At the r2SCAN level, interstitial O near the interface of amorphous ZrO2 on amorphous Al2O3 (0.9 Å into the amorphous Al2O3 from interface 1, bonded to 2 Al + 1 Zr at charge +2, bonded to 3 Al at charge -2) (remark: one site in one model; the defect moves or rebonds away from this site; not converged with the cell's size; its depth differs with its charge; the same calculation in HSE06 missed its lab check) shows a transition level above valence band of amorphous ZrO2 (0/-2) of 1.46 eV.